Calculated properties

CH2C(N)NH2(ads) → CH2C(N)NH(ads) + H(ads) on NiSi(111) with mixed Ni/Si termination; r²SCAN+rVV10//rev-vdW-DF2 (remark: not checked against measurements); energy of reaction with all species adsorbed separately: -0.51 eV
polar orthorhombic (Pca21) ZrO2 with Ca on 3.12% of the cation sites and compensating vacancies on 1.56% of the O sites, (001) film at -3% biaxial strain, one quasi-random Zr31CaO63 cell, uniform polarization reversal with oxygen crossing the cation planes, through Pbcm; r²SCAN+rVV10; average relative displacement of anions and cations on polarization reversal: 0.684 Å; path-averaged Z* per anion: -1.92 e
otherwise clean Si(001) surface in its 2×1 reconstruction under −3.0% in-plane strain, reaction BH2* → BH* + H* (decomposition of an adsorbed fragment; the group's H moves to a surface Si atom that is three or more bonds from its site, and its B atom bonds to a surface Si atom that is two bonds from its site) at the two atoms of one dimer (Si-BH2 and Si-H), 2.22 nm² supercell; RPBE//r²SCAN+rVV10 (remark: not checked against measurements; the surface rearranged as it relaxed); reaction energy to the product, at the best site found: -0.63 eV
β-Ga2O3, P on the O site, charge 0, spin 1/2, on the O site with 3 Ga at a mean 1.91 Å, about Cs symmetry, nucleus: O with 3 Ga at 1.85 to 1.95 Å, 2.83 Å from the atom with the most spin, mean of 2 alike; HSE06 (remark: this charge is never the stable one); a_iso(¹⁷O): -34.8 MHz; ¹⁷O anisotropic hfi parameter (A∥ − a)/2: -8.68 MHz; ¹⁷O quadrupolar coupling constant C_Q: 5.29 MHz; η: 0.43; spin-up minus spin-down electron count in the atom's Voronoi cell: 0.057 electrons; PAW-sphere s spin population of the atom: 0.004 electrons
dissociative electron capture by gaseous SiF2(NCO) to form the SiF2⁻ anion and neutral NCO; ωB97M-V//ωB97X-D3(BJ) (remark: not checked against measurements); thermochemical threshold at 0 K: 2.56 eV
gas-phase reaction HN(CH3)2 + Si(NH2)(OSiH3)3 → NH3 + Si(OSiH3)3(N(CH3)2), second reactant: a molecular model of an amino group on oxide; surface modeled: silicon oxynitride; ωB97X-D3(BJ); singlet TS entropy relative to isolated reactants (T = 298 K, p = 1 bar): -222.1 J/(mol K); zero-point energy of the singlet transition state relative to the separated reactants: 0.8 kJ mol⁻¹
H interstitial defect in amorphous In2O3, charge +1, hydroxyl O bonded to In at 2.24, 2.35 and 2.39 Å, next O at 1.82 Å from H; r²SCAN (remark: a learned potential made the glass; this method's wavenumbers just missed their lab check); ω(O-H), harmonic stretch: 3331 cm⁻¹; O–H bond length: 0.987 Å; Bader charge of the hydrogen atom: 0.60 e
Mo (Im-3m), in compression along [110], other stresses relaxed; r²SCAN; transverse strain ε_⊥ orthogonal to [001] and the load under an applied compressive strain of 11%: 4.9 %; transverse strain ε_⊥ orthogonal to [001] and the load under an applied compressive strain of 12%: 5.3 %; transverse strain ε_⊥ orthogonal to [001] and the load under an applied compressive strain of 13%: 5.6 %; transverse strain ε_⊥ orthogonal to [001] and the load under an applied compressive strain of 14%: 5.8 %
gas-phase reaction Al(CH3)3 → Al(CH2)(CH3) + CH4; ωB97M-V//PBE0-D3(BJ) (remark: not checked against measurements); molar reaction enthalpy at 298 K: 261.3 kJ mol⁻¹
amorphous SiO2 with a surface Si-CH3 density of 4.1 nm⁻², Zr atom (in Cl3Zr; bonded to 3 Cl, and to O of the surface) of reacted ZrCl4 (split into Cl3Zr (on O) and Cl (on Si)), surface concentration Γ = 0.69 nm⁻²; HSE06 ΔSCF on r²SCAN+rVV10 geometries (remark: not checked against measurements; one small patch, and a learned potential made the glass; other products may be lower; less sure for a transition metal in a compound); ΔBE(Zr 3d5/2) vs. gas-phase ZrCl4 (reference Zr bonded to 4 Cl): -1.46 eV
reaction Ru(PhEt)(chd)* → Ru(cyclo[C(CHCH3)CHCHCHCHCH])(chd)* + H* on Ru(0001) precovered with 7.5 O per nm², 1.59 nm² cell, PhEt: ethylbenzene, chd: 1,3-cyclohexadiene; optB88-vdW//rev-vdW-DF2 (remark: the same calculation in rev-vdW-DF2 missed its lab check on clean surfaces' barriers; any barrier to entering the layer is left out); E_TS − E(gas-phase reactant): -1.05 eV
amorphous HfO2 with 6.7 OH per nm², BCl3 adsorbed, 1.19 nm² cell, gas at 10 Pa; transition-state theory on optB88-vdW//r²SCAN+rVV10 (remark: not checked against measurements; includes a surface proton's move; one patch of a glass that a learned potential made); log10 θ_mol,eq (fractional, non-reactive) at 250 °C: 0.0